Computed values

Within HSE06, Cu6Si2N (Fm-3m) (remark: doubtful: it includes the strain energy of another functional's geometry) is found to have a formation energy of 0.35 eV per atom.
AuIn3 (Pmm2) was studied in LDA, where its volume equals 21.7 Å³ per atom.
Ba2Ag (I4/mmm) was studied in rev-vdW-DF2, where its elastic constant C13 equals 8.82 GPa, its elastic constant C33 equals 26.85 GPa, its elastic constant C44 equals 9.51 GPa, its Poisson's ratio (Hill average) equals 0.250, its longitudinal speed of sound in a polycrystal equals 2.444 km/s and its transverse speed of sound in a polycrystal equals 1.412 km/s.
CrTe2 (Pa-3) was studied in r²SCAN, where its volume equals 25.3 Å³ per atom.
Within r²SCAN, Si2Ge3C (Imm2) ([010]–[100] shear strain: +0.75%) is found to have a computed band gap of 0.00 eV.
Ca3TaN3 (Cmcm) was studied in PBEsol, where its volume equals 16.7 Å³ per atom.
Within r²SCAN, BaLaZn2Ge2 (P-3m1) is found to have a density of states within about 0.2 eV of the Fermi level of 0.503 states/eV per atom, a Drude plasma energy (mean over directions) of 2.264 eV, a Drude plasma energy (in the basal plane) of 2.690 eV, a Drude plasma energy (along c) of 0.948 eV, a resistivity times mean free path, ρλ (mean over directions) of 30.50 10⁻¹⁶ Ω m² and a resistivity times mean free path, ρλ (in the basal plane) of 22.39 10⁻¹⁶ Ω m².
Fe3Ni5 (P2/m) was studied in PBEsol, where its formation energy equals -0.04 eV per atom.